non-crystalline RuO₂ skin on Ru(0001) carrying 3.8 OH groups per nm² (native oxide of ruthenium, modelled), reaction WF6 → WF5* + F* (with further changes of bonds), simulation cell cross-section 1.57 nm² / RPBE//r²SCAN+rVV10 (remark: r2SCAN+rVV10 missed its lab check on barriers; includes a rearrangement of the surface; its electronic state is in doubt; one patch of a glass that a learned potential made) / barrier height measured from the adsorbed state: 0.22 eV
gaseous dimethyl sulfide (Me2S), C atom (bonded to 3 H and S; one of 2 alike), isolated gas-phase molecule / RPBE ΔSCF on r²SCAN+rVV10 geometries / C 1s ionization potential (IP, relative to vacuum, aligned to one experimental line): 291.16 eV / ΔBE(C 1s) vs. gas-phase CH₄ (reference C bonded to 4 H): 0.32 eV
a-In-Ga-O (cation ratio In:Ga = 2:1), Ga atom (bonded to 5 O; 2.84 Å from the defect) at interstitial H (charge -1; as a hydroxyl; nearest metals In at 2.4 Å, In at 2.5 Å, In at 2.6 Å, Ga at 2.8 Å and In at 3.1 Å) / LAK on r²SCAN geometries (remark: such values missed their lab check; a learned potential made the glass; the structure isn't a minimum in HSE06; it may ionize in a larger cell; metals trap two of the electrons, and in HSE06 such forms are almost never as stable as charge +1) / ⁷¹Ga quadrupolar coupling constant C_Q: 8.0 MHz
NiSi in Pnma, randomly placed interstitial N atoms, 6.2 per 100 lattice sites, atoms at rest, averaged over directions / LDA + Kubo-Greenwood on PBEsol geometries (remark: not checked against measurements; a cell changed shape, which a film might not allow) / residual (zero-temperature) resistivity: 123 uOhm cm / residual electrical resistivity normalized by defect concentration: 20 μΩ cm per % of sites
gas-phase reaction TaCl4(NH2) → TaCl3(NH2) + Cl / a collision-limit estimate on r²SCAN-D4//PBE0-D3(BJ) (remark: not checked against measurements) / log10 of the upper-bound first-order rate constant (s⁻¹) in the high-pressure limit at 200 °C: -25.3 / log10 of the upper-bound first-order rate constant (s⁻¹) in the high-pressure limit at 300 °C: -17.8 / log10 of the upper-bound first-order rate constant (s⁻¹) in the high-pressure limit at 400 °C: -12.5
zinc monoxide (ZnO) in P6₃mc, No. 186, As_O at the (101̄0) IDB* inversion domain boundary, in the q = -1 charge state / r2SCAN (remark: not checked against measurements) / E_seg at the site nearest the fault plane, negative for binding: 0.078 eV / minimum segregation energy among sites near the fault, negative if attractive: -0.039 eV
dissociation of cyclo[CH₂CH₂CH₂CH₂CH₂]* into cyclo[CH₂CH₂CH₂CH₂CH]* and H* on the Ru/Si-terminated (110) slab of CsCl-type RuSi / rev-vdW-DF2 / r(C···H) of the scissile bond in the transition structure: 1.77 Å / absolute value of the transition-state imaginary frequency, frozen slab: 492 1/cm / net adsorbate charge at the transition state from Bader analysis: -0.16 e / ZPE correction to the forward barrier: -0.11 eV
Ti_6 cluster adsorbed on Ir(111), lowest-energy flat-lying configuration / r²SCAN+rVV10 / minimum Ti–Ti distance within the cluster: 2.93 Å / closest contact with a surface Ir atom: 2.30 Å / overall charge state of the cluster from Bader charge analysis: 6.15 e / net Hirshfeld spin moment of the cluster: 2.0 μ_B / energy to detach the cluster from the support with its shape held frozen (positive if bound): 26.93 eV
cubic boron monoarsenide, Sn_B defect, charge +1, atom: B with 4 As at 2.05 to 2.08 Å, 3.5 Å from the defect / PBEsol ΔSCF on r²SCAN geometries (remark: such values missed their lab check, which had only other elements) / EB(B 1s) − EB(B 1s, perfect crystal): 0.44 eV
gaseous N,N'-diisopropyl-N'',N''-dimethylguanidine (Hguan), C atom (bonded to 3 N), isolated gas-phase molecule / PBEsol ΔSCF on r²SCAN+rVV10 geometries / C 1s ionization potential (IP, relative to vacuum, aligned to one experimental line): 292.22 eV / ΔBE(C 1s) vs. gas-phase CH₄ (reference C bonded to 4 H): 1.38 eV
monoclinic P21/c ZrO₂ with 6.25% cation-site Y doping and 1.56% of O sites vacant for charge compensation, εxx = εyy = -3% referred to the polar phase's (001) plane, this phase's own lowest-energy orientation, one SQS realization, Zr₃₀Y₂O₆₃ / r²SCAN+rVV10 (remark: not checked against measurements) / energy above the polar Pca2_1 film: -8.3 meV per formula unit
lanthanum-doped wurtzite GaN (4.17% of cation sites), fully relaxed, single Ga₄₆La₂N₄₈ SQS, single domain / LDA (remark: not checked against measurements) / elastic stiffness C11: 334 GPa / elastic stiffness C12: 135 GPa / elastic stiffness C13: 106 GPa / elastic stiffness C33: 371 GPa / elastic stiffness C44: 86 GPa
a-HfO₂, reaction Hf-O + NH3 → Hf-NH2 + H-O of one molecule with one Hf-O bond, for one 3.55 Å bond chosen for a low-energy transition state, attacked Hf bonded to 6 O, leaving O bonded to 3 Hf at 85°, 95° and 126° to that bond / rev-vdW-DF2 on r²SCAN+rVV10 geometries (remark: the same calculation in r2SCAN+rVV10 missed its lab check on reaction energies; a learned potential made the glass; other bonds change too; the search is unsure in glasses with a metal; the attacked bond doesn't fully break; counted from a lower form of the glass) / reaction energy relative to the gas-phase molecule and the pristine glass (negative = exothermic): 0.48 eV
gas-phase bond fission of MoSCl₄ yielding MoSCl₃ + Cl / B2GP-PLYP-D3(BJ)//ωB97X-D3(BJ) (remark: not checked against measurements) / bond strength (BDE, 0 K): 2.46 eV
alpha-quartz silicon(IV) oxide in P3₂21, No. 154, Fe_Si defect, charge +1, spin 3/2, about C2 symmetry, nucleus: O with 1 Si at 1.66 Å and 1 Fe at 1.69 Å, 1.69 Å from the atom with the most spin, mean of 2 alike / HSE06 / isotropic ¹⁷O HFCC: -28.0 MHz / electron–nuclear dipolar coupling constant T for ¹⁷O (A∥ = A_iso + 2T): 6.69 MHz / ¹⁷O quadrupolar coupling constant CQ: -4.16 MHz / EFG asymmetry (Vxx − Vyy)/Vzz: 0.33 / net unpaired spin inside the atomic Voronoi polyhedron: 0.133 electrons / local s-channel spin population (PAW-sphere projection): 0.010 electrons
LaSi2 in I41/amd, interstitial La / r²SCAN + transition-state theory with r²SCAN vibrations (remark: this method missed its lab check on diffusion in compounds; its lowest form is La on Si's site plus Si interstitial; a lower path may exist) / log10 of the defect diffusivity in the basal plane in cm²/s at 300 °C: -10.7
second transition state in the aqueous cleavage of the Sn-N bond of Sn(OH)3-NHSn(OH)3 (a cluster model of the oxidised surface of a nitride of Sn) by HCl, 3 further explicit waters, etchant at 1 mol/L, its parts already together, a path on which the metal first binds the new group; at this point: Sn-N breaks / B3LYP-D4/C-PCM / r(Sn–N_leaving): 3.170 Å / imaginary-mode frequency νi (magnitude): 140 1/cm
gas-phase reaction ZrCl3(OCH2CF3) → ZrCl3 + OCH2CF3 / PBE0-D3(BJ) (remark: not checked against measurements) / bond dissociation enthalpy, ΔH_298: 466.7 kJ/mol / reaction entropy at 298 K and 1 bar: 178 J/(mol K)
a-In-Ga-O (cation ratio In:Ga = 1:1), metal atom (of those within 4 Å) whose 1s level changes most at an O vacancy (charge +2) / HSE06 on r²SCAN geometries (remark: such values missed their lab check, which had only other elements; a learned potential made the glass; some sites include a lasting rearrangement of the glass) / average magnitude of C_Q = e²qQ/h for ¹¹⁵In over 10 sites where the species is In: 255 MHz / smallest absolute ¹¹⁵In quadrupole coupling constant C_Q among 10 sites where the atom is In: 105 MHz / upper end of the range of ¹¹⁵In C_Q magnitudes at 10 indium sites: 414 MHz / 1σ scatter of absolute ¹¹⁵In C_Q values over 10 sites occupied by In: 93 MHz / mean magnitude of the ¹¹⁵In quadrupolar coupling constant C_Q over the 4 sites coordinated by 5 O: 220 MHz / mean magnitude of the ¹¹⁵In quadrupolar coupling constant C_Q over the 4 sites coordinated by 6 O: 256 MHz
isolated neutral F–Sb diatomic system, lowest electronic state found, relative to the separated-atom limit / scalar-relativistic MP2 (remark: not checked against measurements) / interatomic potential energy U(r) at r = 1.8 Å: -3.978 eV
thermal ALD of molybdenum films on Mo(110) from Mo(CH₂CHCHCH₂)₃, with N₂H₄ as the second reactant, doses: 10 Pa for 2 s then 100 Pa for 10 s, with 5 s purges / a mean-field microkinetic model on rev-vdW-DF2 (worse than guessing on published processes) (remark: this model missed its lab check; the precursor already loosens a ligand as it lands; the model has no sink for the precursor's carbon, so any that stays limits growth; saturation is unsure, as dense layers rebuild the surface; no growth of Mo, with solid MoN favoured; that may be false, as this functional puts deposition too far uphill) / net Mo loading per cycle at T = 200 °C: 0.00 atoms/nm²
single Cu atom adsorbed on a pseudomorphic Rh single layer on Cu(111) / r²SCAN+rVV10 (remark: this method missed its lab check on metal adatoms; the slab's magnetism may be an artefact; the added element's arrangement is assumed) / adsorption energy referenced to the isolated gas-phase atom (negative if bound): -3.227 eV
clean amorphous InGaZnO₄ surface, Cl atom (bonded to Ga) of intact adsorbed GaCl3, at a coverage of 0.86/nm² / PBEsol ΔSCF on r²SCAN+rVV10 geometries (remark: its lab check passed, but had no case like this; one small patch, and a learned potential made the glass; partly dissociated, with a bond stretched by over 18%) / Cl 2p3/2 core-electron binding energy (CEBE) from the adsorbate-free substrate's vacuum level on a scale anchored to one measured line: 204.27 eV
isolated neutral Si–Te diatomic system, lowest electronic state found, relative to the separated-atom limit / scalar-relativistic LDA (remark: not checked against measurements) / interatomic potential energy U(r) at r = 2 Å: -4.715 eV
the gas-phase dissociation SiH(SiH3)2 → Si(SiH3)2 + H / CCSD(T)//ωB97X-D3(BJ) (remark: not checked against measurements) / bond strength (BDE, 0 K): 3.07 eV
a-In-Zn-O (cation ratio In:Zn = 1:1), In atom (bonded to 5 O; to 4 O without the defect; 2.70 Å from the defect) at interstitial H (charge -1; as a hydroxyl; nearest metals Zn at 2.4 Å, Zn at 2.4 Å, Zn at 2.5 Å, In at 2.7 Å and In at 3.0 Å) / HSE06 on r²SCAN geometries (remark: such values missed their lab check, which had only other elements; a learned potential made the glass; it may ionize in a larger cell; metals trap two of the electrons, and in HSE06 such forms are almost never as stable as charge +1) / C_Q (e²qQ/h) of ¹¹⁵In: 157 MHz
c-elemental silicon, Auᵢ defect, charge-state-specific ground-state geometry / DD-r²SCAN / relaxation volume at charge +1, Fermi level at the top of the valence band: 18.4 Å³ / relaxation volume for q = +1, EF at the CBM: 15.7 Å³ / change in formation energy per unit tensile biaxial strain in the (001) plane for charge state +1 with the Fermi level at the valence band maximum: -144 meV/% / rate of change of the formation energy with uniaxial-stress tensile strain along [110], q = +1, Fermi energy at the valence band edge, lowest value over orientations: -79 meV/% / max. dE_f/dε over orientations (uniaxial stress ∥ [110], tensile ε > 0, q = +1, EF = E_VBM): -56 meV/%
gaseous Zr(GeH3)Cl3, name: trichloro(germyl)zirconium / ωB97M-V//ωB97X-D3(BJ) (remark: not checked against measurements) / vertical IP: 9.56 eV / adiabatic ionisation energy: 8.84 eV / EA_vert: 1.45 eV / adiabatic electron affinity: 1.93 eV / vertical detachment energy of the anion: 2.33 eV
pristine α-Al₂O₃(0001), ordered monolayer of the phosphonic acid C18H39O3P (R-PO(OH)2 → RPO3H* + H*, R = octadecyl, H* on a surface anion), surface density 3.41 molecules per nm², 2 in each cell / rev-vdW-DF2 (remark: this kind of calculation missed its lab check; such changes were mostly too negative; protons moved, so the layer isn't quite the equation's product; includes a rearrangement of the surface) / vacuum level shift ΔE_vac on coating, excluding band bending: -0.06 eV
perovskite CaTiO3 with 1 Hf for Ti in 8 formula units, stress-free / PBEsol (remark: not checked against measurements) / E − 0.875 E(perovskite CaTiO₃) − 0.125 E(perovskite CaHfO₃): 34.7 meV per formula unit
gadolinium-doped wurtzite Al₀.₆₇Sc₀.₃₃N (12.5% of cation sites), cell relaxed to zero stress, single Al₂₆Sc₁₆Gd₆N₄₈ SQS, lowest-energy polarization inversion path found with no imposed uniformity, 48 f.u. / PBEsol (remark: not checked against measurements) / polarization reversal barrier: 46.8 meV per formula unit
monoclinic (P21/c) Hf0.5Zr0.5O2 with Mn on 3.12% of the cation sites and compensating vacancies on 1.56% of the O sites, stress-free, one quasi-random Zr16Hf15MnO63 cell / r²SCAN+rVV10 (remark: not checked against measurements) / min(apc, bpc, cpc): 5.116 Å / intermediate pseudocubic lattice parameter: 5.201 Å / largest pseudocubic lattice parameter: 5.282 Å